DFT results

We ran r2SCAN on B2 Ta1 W1 in Pmc2₁, no. 26 and found that its modulus of rigidity is 201 GPa and its modulus of elasticity in tension is 501 GPa. When Mo4BP3 in P63/mmc is calculated with PBEsol, the modulus of rigidity is 130 GPa and the modulus of elasticity in tension is 330 GPa. We ran r2SCAN on Os1 P4 Pt1 in P2₁/c, no. 14 and found that its modulus of rigidity is 111 GPa and its modulus of elasticity in tension is 278 GPa. We ran r2SCAN on B2 Pt3 in R-3c, no. 167 and found that its modulus of rigidity is 83 GPa and its modulus of elasticity in tension is 226 GPa.